{"formula": "zinc-blende GaP", "sg": "F-43m, No. 216", "case": "point defect Ce_Ga", "xc": "r²SCAN", "QTAIM charge of the Ce atom with the defect in the +1 charge state [e]": 1.65, "QTAIM charge of the Ce atom with the defect in the 0 charge state [e]": 1.56}
{"formula": "ordered Ge0.25Si0.75", "sg": "P-4m2, No. 115", "case": "point defect Ce_Si, chemically ordered alloy, 2g lattice site, coordination shell of 2 Si and 2 Ge with mean radius 2.38 Å", "xc": "r²SCAN", "remark": "may be far off, from a poor partition", "QTAIM charge of the Ce atom with the defect in the +1 charge state [e]": 1.39, "QTAIM charge of the Ce atom with the defect in the -1 charge state [e]": 1.45}